Computed values

Task: estimate the HISS result for an I atom occupying a Se lattice site (I<sub>Se</sub>) (next to 2 Ca and 4 La) in orthorhombic CaLa<sub>3</sub>Se<sub>4</sub> [Cmmm] (1 in 16).
Answer: N(E) within ~0.4 eV of E<sub>F</sub> 0.409 states/eV per atom

Task: estimate the r2SCAN result for monoclinic Pt<sub>5</sub>Te [C2/m].
Answer: formation energy 0.07 eV per atom

Task: estimate the r2SCAN result for a (001)-oriented surface of cubic Sb<sub>5</sub>Se<sub>8</sub> [F-43m] (11.7 Å film).
Answer: N(E) within ~0.2 eV of E<sub>F</sub> 0.320 states/eV per atom

Task: estimate the HSE06 result for a neutral Pd self-interstitial (Pd<sub>i</sub>) in tetragonal Y<sub>2</sub>PdAu<sub>3</sub>Ga<sub>4</sub> [P-4m2] (30-atom cell).
Answer: N(E) within ~0.4 eV of E<sub>F</sub> 0.367 states/eV per atom

Task: estimate the HSE06 result for a P atom occupying a S lattice site (P<sub>S</sub>) (6-fold site) in tetragonal Mg<sub>6</sub>ZrS<sub>8</sub> [I4/mmm] (1 in 16) (remark: doubtful: it includes the strain energy of another functional's geometry).
Answer: substitutional energy 3.52 eV

Q: What does PET-OMat-S (machine-learned potential) give for a (10-10)-oriented surface of hexagonal Na<sub>3</sub>Ba<sub>3</sub>As<sub>2</sub>Bi [P-62m] (7.1 Å film)?
A: The γ<sub>surf</sub> is 0.44 J m⁻².

Q: What does r2SCAN+SOC give for a (11-20)-oriented surface of hexagonal LaPtPdIn [P-6m2] (4.6 Å film)?
A: The N(E) within ~0.2 eV of E<sub>F</sub> is 0.454 states/eV per atom.

Task: estimate the rev-vdW-DF2 result for a (001)-oriented surface of orthorhombic Ti<sub>2</sub>NbSi<sub>6</sub> [C222] (19.7 Å film) (remark: doubtful: it includes the strain energy of another functional's geometry).
Answer: γ<sub>surf</sub> 2.22 J m⁻²